Computed values

Mg2SeI2 (R-3m) was studied in MACE-MPA-0+D3(BJ) (machine-learned potential), where its bulk modulus equals 29 GPa.